Computed values

1. (CH3)2NNH2/Mo(110): RPBE//rev-vdW-DF2 (remark: the same calculation in rev-vdW-DF2 missed its lab check on binding energies) harmonic Gibbs free energy of adsorption at 10 Pa and 200 °C 0.77 eV, harmonic Gibbs free energy of adsorption at 10 Pa and 300 °C 1.05 eV, harmonic Gibbs free energy of adsorption at 10 Pa and 400 °C 1.32 eV